ordered Sc₀.₅Al₀.₅N [C2/m] | PBE | calculated energy band gap 1.53 eV
In2AsSb [P3m1] | r2SCAN (remark: without LO-TO splitting) | top zone-centre optical mode 204 cm⁻¹